Calculated properties

1. Pd at one outermost-plane Si site of the Si-terminated hexagonal MoSi$_2$(10$\bar{1}$1) slab: r²SCAN+rVV10 on rescaled rev-vdW-DF2 geometries (remark: the same calculation in rev-vdW-DF2 missed its lab check on pure metals) substitutional energy of Pd at the Si site (μ_Pd and μ_Si from the pure solids) 0.53 eV, segregation energy E$_{seg}$ with respect to the same type of site at a depth of 4.5 Å (negative if this site is favoured) -1.00 eV
2. Ga substituted for one N atom 0.8 Å below the N-terminated ε-TaN(10$\bar{1}$1) surface, Ga displaced from the lattice site after relaxation: RPBE on rescaled rev-vdW-DF2 geometries (remark: the same calculation in rev-vdW-DF2 missed its lab check on pure metals) E$_f$(Ga_N), Ga reference GaH$_3$(g) − 3/2 H$_2$, removed N to NH$_3$(g) − 3/2 H$_2$ -0.30 eV, segregation energy E$_{seg}$ with respect to the same type of site at a depth of 4.8 Å (negative if this site is favoured) -5.68 eV